Computed values

According to rev-vdW-DF2 with spin-orbit coupling, a 3-layer stack of BN in Ab Bc Ca stacking (bottom-up stacking notation, uppercase anions, clamped-ion calculation with symmetric dual-gate doping and 300 K carriers, vacuum potentials extrapolated to the plane halfway between the outermost atoms and taken as top minus bottom) (remark: the same calculation in r2SCAN+rVV10 missed its lab check) has a potential step ΔV at 3×10¹³ cm⁻² hole doping of 22.7 mV, a potential step ΔV at 1×10¹³ cm⁻² hole doping of 109.6 mV, a potential step ΔV at 0.3×10¹³ cm⁻² hole doping of 216.3 mV and a built-in potential step without free carriers of 273.9 mV.
At the LAK + defect scattering theory level, a zirconium atom occupying a silicon lattice site (ZrSi) in CoSi$_2$ (cobalt disilicide) (Fm-3m) (remark: not checked against measurements) shows a dilute-limit defect resistivity per at.% of 15.1 μΩ cm per at.%.